Calculated properties

At the r²SCAN+D3(BJ) level, the I<sub>Te</sub> defect in VPt<sub>2</sub>Se<sub>4</sub>Te<sub>2</sub> (space group C2/m, no. 12) (1 in 6) shows a ΔE<sub>sub</sub> of -0.04 eV.
At the GW (G0W0@HSE06) level, Sr2MgBiP (space group Cmc21) shows a calculated energy band gap of 1.17 eV.
According to OFR2, the Al<sub>Zn</sub> defect in B2 YbZn (space group Pm-3m, no. 221) (1 in 16) (remark: doubtful: it includes the strain energy of another functional's geometry) has a ΔE<sub>sub</sub> of 0.27 eV.
According to CAM-B3LYP, the Al<sub>As</sub><sup>0</sup> defect (site 2 of 4) in Al<sub>7</sub>P<sub>3</sub>As<sub>4</sub> (space group R3m, no. 160) (56-atom cell) has a calculated energy of the lowest unoccupied state relative to the highest occupied state of 0.000 eV.
According to DFT (PBEsol), Mn<sub>2</sub>SnF<sub>6</sub> (space group P-31m, no. 162) has an a of 5.535 Å, a lattice parameter c of 5.044 Å, a mass density of 4.250 g/cm3, a mean distance to the closest neighbouring atom of 2.143 Å and an average nearest-neighbor distance around Mn (CN = 6) of 2.109 Å.
At the DFT (r2SCAN) level, the As<sub>N</sub> defect (site 1 of 3) in ordered YSc<sub>1.5</sub>In<sub>0.5</sub>N<sub>3</sub> (space group C2, no. 5) (1 in 18) shows a ΔE<sub>sub</sub> of 3.70 eV.
According to DFT (LDA), YMoN<sub>3</sub>(1 1 0) surface (space group P2<sub>1</sub>/m, no. 11) (11.9 Å film) has a calculated min. direct gap of 1.392 eV.
At the PET-OMat-S (machine-learned potential) level, Fe<sub>3</sub>Ni<sub>2</sub>Pd<sub>3</sub> (space group Cmmm, no. 65) shows an E<sub>form</sub> of -0.05 eV atom⁻¹.
According to DFT (PBEsol), Cu<sub>2</sub>SiS<sub>2</sub>Se(0 1 0) surface (space group Imm2, no. 44) (22.0 Å film) has an EA of 4.25 eV.
At the AM05 level, the V<sub>Se</sub><sup>0</sup> defect in KCuSe (space group P6<sub>3</sub>/mmc, no. 194) (24-atom cell, from the pure elements) (remark: doubtful: it includes the strain energy of another functional's geometry) shows an E<sub>form</sub> of 4.22 eV.
At the DFT (PBEsol) level, Ta5Ru (space group Cmmm) shows an atomic volume of 16.8 Å³/atom.
According to r²SCAN+D3(BJ), the N<sub>i</sub><sup>0</sup> defect in Hf<sub>2</sub>Te<sub>3</sub> (space group R-3, no. 148) (30-atom cell, Te-rich) (remark: doubtful: it includes the strain energy of another functional's geometry) has an E<sub>form</sub> of -0.76 eV.
According to DFT (r2SCAN), the V<sub>O</sub><sup>0</sup> defect in Mn<sub>2</sub>ZnO<sub>6</sub> (space group P-31m, no. 162) (27-atom cell) has an average outward displacement of the defect's nearest neighbors of 0.275 Å and a largest host-atom relaxation distance of 0.312 Å.
At the hybrid DFT (HSE06) level, Cs2HgSnTe4(1 0 0) (space group I-42m) (9.0 Å thin film) shows a calculated energy band gap of 2.07 eV.
According to hybrid DFT (HSE06), a neutral Al-on-Co antisite in CoCuAl2 (space group Fm-3m) (32-atom cell, from the pure elements) (remark: doubtful: it includes the strain energy of another functional's geometry) has an E<sub>form</sub> of 0.84 eV.
According to PET-OMat-S (machine-learned potential), the (11-20) surface of Ti2AlC (space group R3m) (6.1 Å film) has a surface energy σ of 2.22 J/m2.